wurtzite AlN (space group P63mc), Cr on Al's site, charge -2, spin 5/2, about C3v symmetry by HSE -> net spin on all the Al atoms 0.36 electrons, net spin on all the Cr atoms 4.22 electrons, net spin on all the N atoms 0.42 electrons
sapphire (Al2O3), vanadium on the aluminum site, -1 charge state, S = 3/2, symmetry close to C3 by r2SCAN on HSE06 geometries -> net spin on all the Al atoms 0.05 electrons, net spin on all the O atoms 0.32 electrons, net spin on all the V atoms 2.63 electrons